First-principles data

Crystal	Space group	System	Functional	Remark	Relaxed W_sep (total for the two surfaces) [J/m2]
Ru (ruthenium)	P63/mmc	cleavage along a (0001) plane doped with Ag at Ru sites, 3.95 Ag atoms/nm² (1 per 4 primitive surface cells), charge-neutral supercell, cleaved between atomic layers 2.13 Å apart	PBEsol on rescaled r2SCAN geometries	not checked against measurements	5.01